Crystal  System  Functional  Remark  Result
adsorbed Re2 cluster on an α-cristobalite SiO2(101) slab with areal densities of 2.4 nm⁻² for OSi(CH3)3 and 2.4 nm⁻² for OH  lowest form found, unreacted with the surface  r²SCAN+rVV10  this method missed its lab check; may include a change of the surface itself; an atom lies within the surface; rests on an intact structure that is metastable against reacting with the surface  excess energy per atom relative to the bulk metal 5.70 eV; binding energy per atom relative to free atoms (positive = bound) 2.26 eV
Pd_4/Si(100)-p(2×2), clean, asymmetric dimers  lowest form found, unreacted with the surface  r²SCAN+rVV10  this method missed its lab check; rests on an intact structure that is metastable against reacting with the surface; this method wrongly makes the bulk metal magnetic; the flat form isn't level  excess energy per atom relative to the bulk metal -0.14 eV
cluster of 6 Pd atoms on the bare TaC(100) surface  lowest form found, unreacted with the surface  RPBE  the same calculation in r2SCAN+rVV10 missed its lab check; this method wrongly makes the bulk metal magnetic  excess energy per atom relative to the bulk metal 0.08 eV
a 2-atom Cu cluster on bare C54-TiSi2(001)  lowest form found, including any reaction with the surface  r²SCAN+rVV10  this method missed its lab check; it reacts with the surface, and a lower structure may well be missing; the thin slab distorts; the surface is metastable, as it has a lower form  excess energy per atom relative to the bulk metal -0.67 eV; binding energy per atom relative to free atoms (positive = bound) 4.80 eV
Ir_4 cluster on the clean m-WO3(001) surface  lowest form found, unreacted with the surface  rev-vdW-DF2  the same calculation in r2SCAN+rVV10 missed its lab check  excess energy per atom relative to the bulk metal 2.45 eV; binding energy per atom relative to free atoms (positive = bound) 5.26 eV; reaction energy for dissociation into adsorbed fragments of 2 and 2 atoms 3.46 eV
cluster of 2 W atoms on the bare IrO2(110) surface  lowest form found, unreacted with the surface  r²SCAN+rVV10  this method missed its lab check; the thin slab distorts  excess energy per atom relative to the bulk metal 1.04 eV; binding energy per atom relative to free atoms (positive = bound) 7.32 eV
Pd ad-cluster of 3 atoms on Pt(111)  lowest form found, unreacted with the surface  r²SCAN+rVV10  this method missed its lab check; the program warned about an electronic state; this method wrongly makes the bulk metal magnetic  excess energy per atom relative to the bulk metal 0.51 eV
Re_5 cluster on the clean m-HfO2(-111) surface  lowest form found, unreacted with the surface  r²SCAN+rVV10  this method missed its lab check  excess energy per atom relative to the bulk metal 2.86 eV; binding energy per atom relative to free atoms (positive = bound) 5.10 eV
a 4-atom Nb cluster on bare β-Si3N4(0001)  lowest form found, unreacted with the surface  rev-vdW-DF2  the same calculation in r2SCAN+rVV10 missed its lab check; an atom lies within the surface; a cluster fell apart in this method; the surface is metastable, as it has a lower form  excess energy per atom relative to the bulk metal 0.13 eV
a 2-atom Pd cluster on bare GaAs(110)  lowest form found, unreacted with the surface  r²SCAN+rVV10  this method missed its lab check; an atom lies within the surface; this method wrongly makes the bulk metal magnetic  excess energy per atom relative to the bulk metal 0.62 eV
monolayer MoSe2 with an adsorbed Pd_3 cluster  lowest form found, unreacted with the surface  r²SCAN+rVV10  this method missed its lab check; this method wrongly makes the bulk metal magnetic  excess energy per atom relative to the bulk metal 1.79 eV
monolayer WS2 with an adsorbed Nb_4 cluster  lowest form found, unreacted with the surface  rev-vdW-DF2  the same calculation in r2SCAN+rVV10 missed its lab check  excess energy per atom relative to the bulk metal 2.66 eV; reaction energy for dissociation into adsorbed fragments of 2 and 2 atoms 3.57 eV
Pd4 cluster on defective freestanding 1L-MoS2, with 1 of every 16 top-face S atoms missing  lowest form found, unreacted with the surface  PBEsol  the same calculation in r2SCAN+rVV10 missed its lab check; the flat form isn't level  excess energy per atom relative to the bulk metal 0.99 eV; binding energy per atom relative to free atoms (positive = bound) 3.45 eV